Simulation summary

Crystal & Space group & System & Method & Calculated bandgap energy [eV] \\
\hline
Sc$_5$CoGa$_4$ & P4/mmm, No. 123 & -3% equibiaxial strain in (001) & LDA (VWN) & 0.0 \\